Calculated properties

When an O atom (bonded to 1 In, 2 Ga and 1 Zn; 3.17 Å from the defect) at interstitial H (charge +1; as a hydroxyl; nearest metals Ga at 2.3 Å, Zn at 2.5 Å, In at 2.7 Å, Ga at 2.7 Å and Zn at 2.8 Å) in amorphous In-Ga-Zn oxide (In:Ga:Zn = 2:1:1) is calculated with r²SCAN (remark: such values missed their lab check; a learned potential made the glass), the quadrupole coupling C_Q of ¹⁷O is 2.84 MHz and the field-gradient asymmetry η is 0.61.